DFT results

| Formula | Case | Method | Remark | Result |
|---|---|---|---|---|
| Si(001)-(2×1):H surface, apart from the reacting sites | reaction GeH3SiH3(g) → GeH3* + SiH3* (dissociative adsorption) at neighbouring atoms of two dimers in one row (bare Si and bare Si), slab model with a 2.36 nm² lateral cell | HSE06-D3(BJ)//r2SCAN+rVV10 | r2SCAN+rVV10 missed its lab check on barriers | activation barrier from the adsorbed state 0.23 eV; TS energy vs. separated reactants -0.40 eV; overall energy barrier (largest rise from any state to a later one) 0.23 eV |
| α-cristobalite SiO2(101) with a single-silanol density of 4.9 nm⁻² | reaction Mg-O-H* + SiMe3(NMe2) → Mg-O-SiMe3* + HNMe2 (next cycle's ligand exchange; following O-H* + MgCp2 → O-Mg(C5H5)* + CpH and then O-Mg(C5H5)* + H2O → O-Mg(OH)* + CpH; the grafted Mg is bonded to two O and one OH of the surface), simulation box cross-sectional area: 1.63 nm2 | rev-vdW-DF2//r2SCAN+rVV10 | r2SCAN+rVV10 missed its lab check on barriers; a higher saddle may lie on the way; the reference surface relaxed to a lower form; the saddle covers only part of the step; the starting fragment isn't quite the equation's | E_a (from the adsorbed state) 0.62 eV; energy of the transition state with respect to the infinitely separated reactants -0.38 eV |
| otherwise bare Ge(001)-(2×1) | reaction SnH2* → Sn* + H2(g) (elimination from an adsorbed fragment; the group's H leaves with one of its own H atoms) bridging neighbouring atoms of two dimers in one row (Ge and Ge), slab model with a 2.56 nm² lateral cell | HSE06-D3(BJ)//r2SCAN+rVV10 | not checked against measurements; a state with two lone dangling bonds may have a lower, spin-polarized form; the surface rearranged as it relaxed | energy barrier 0.94 eV; E_b,rev referenced to the adsorbed products 0.73 eV |
| β-Si3N4(0001) with 6.0 NH2 and 6.0 NH per nm² | reaction N-SiHCl2* + NH2 → N-SiHCl(NH2)* + Cl (ligand's substitution by a radical; following N-H* + SiHCl3 → N-SiHCl2* + HCl; the grafted Si is bonded to one NH of the surface), 1.50 nm² cell | r2SCAN+rVV10 | not checked against measurements; a barrierless path may exist; a higher saddle may lie on the way; a lower path may exist; an electron probably moves on adsorption; the surface has already gained unpaired spins | activation barrier from the adsorbed state 1.13 eV |